Simulation summary

ordered BaNiGa₁.₅Al₀.₅(001) surface (Cm), no spin by DFT (r2SCAN) => surface energy 0.89 J m⁻²
Ra₃LaCoO₆(123̄2) surface (R3̄c), another cut, no spin by DFT (r2SCAN) (remark: may be polar) => surface energy 0.87 J m⁻²
Zr5CuSn3 (P63/mcm), (0001) surface by DFT (r2SCAN) => surface energy 1.62 J m⁻²
Li₄Pt₃(101̄1) surface (P6/mmm) by DFT (PBE) (remark: perhaps lowered by a distortion) => surface energy 0.78 J m⁻²
Pt₂BeAl(331) surface (Fm3̄m) by DFT (r2SCAN) => surface energy 1.31 J m⁻²
ScAlCO(101̄0) surface (P6₃mc), another cut by DFT (r2SCAN) (remark: may be polar) => surface energy 2.95 J m⁻²
BaPtGe(210) surface (P2₁3) by DFT (r2SCAN) => surface energy 0.87 J m⁻²
CuHg₃Te₄(211) surface (P4̄3m) by DFT (PBE) => surface energy 0.18 J m⁻²
Rb2YbI2Cl2 (I4/mmm), (110) surface by r2SCAN+rVV10 (remark: may be polar) => surface energy 0.51 J m⁻²
TiHg (P4/nmm), (001) surface by r2SCAN+rVV10 => surface energy 1.06 J m⁻²
LaIrGe(001) surface (P4/nmm) by DFT (r2SCAN) => surface energy 0.40 J m⁻²
PbOF (C2/c), (100) surface, another cut by optB86b-vdW => surface energy 0.71 J m⁻²
hP16-tungsten triboride(101̄0) surface by DFT (r2SCAN) => surface energy 3.63 J m⁻²
LaPdBi(111) surface (P4/nmm) by DFT (r2SCAN) => surface energy 0.52 J m⁻²
CaRuSiH(001) surface (P4/nmm) by r2SCAN+rVV10 => surface energy 1.35 J m⁻²
Ca₂NdMg₄Ge₄(011) surface (Imm2) by DFT (r2SCAN) => surface energy 0.80 J m⁻²